First-principles data

the gas-phase dissociation Y(NH2)(NMe2)2⁺ → Y(NMe2)2⁺ + NH2 was studied in ωB97M-V//ωB97X-D3(BJ) (remark: not checked against measurements), where its dissociation energy at 0 K equals 2.36 eV.

the gas-phase dissociation Y(OH)(OiPr)2⁻ → Y(OH)(OiPr)⁻ + OiPr was studied in ωB97M-V//ωB97X-D3(BJ) (remark: not checked against measurements), where its dissociation energy at 0 K equals 4.41 eV.

Within ωB97M-V//ωB97X-D3(BJ), the gas-phase dissociation Mg(EtCp)(OH)⁺ → Mg(OH)⁺ + EtCp (remark: not checked against measurements) is found to have a dissociation energy at 0 K of 2.71 eV.

the gas-phase dissociation Mg(NHMe)(NEtMe)⁺ → Mg(NHMe)⁺ + NEtMe was studied in ωB97M-V//ωB97X-D3(BJ) (remark: not checked against measurements), where its dissociation energy at 0 K equals 2.81 eV.

the gas-phase dissociation ScCl3(thf)⁺ → ScCl3 + THF⁺ (thf: tetrahydrofuran) was studied in ωB97M-V//ωB97X-D3(BJ) (remark: not checked against measurements), where its dissociation energy at 0 K equals 1.08 eV.

the gas-phase dissociation CoCp(CO)(NCMe)⁻ (in loosely held pieces) → Co(CO)(NCMe) + Cp⁻ (NCMe: acetonitrile) was studied in ωB97M-V//ωB97X-D3(BJ) (remark: not checked against measurements; the double hybrid and the other functionals disagree; the ion may have a lower form; spin-contaminated), where its dissociation energy at 0 K equals 1.88 eV.

the gas-phase dissociation Te(OH)(OtBu)⁺ → Te(OH)⁺ + OtBu was studied in ωB97M-V//ωB97X-D3(BJ) (remark: not checked against measurements), where its dissociation energy at 0 K equals 3.21 eV.

Within ωB97M-V//ωB97X-D3(BJ), the gas-phase dissociation Pt(OH)(Me-amd)⁻ (rearranged) → Pt(Me-amd) + OH⁻ (Me-amd: N,N'-dimethylacetamidinato) (remark: not checked against measurements) is found to have a dissociation energy at 0 K of 4.13 eV.